Simulation summary

Formula; Symmetry; Method; Remark; ΔH_mix relative to CsNa2F3 (Immm) and CsLi2F3 (Immm) [meV per atom]
Li3NaCs2F6; C2; RPA@r2SCAN; doubtful: the cell and its end members may not have kept one structure; 9.746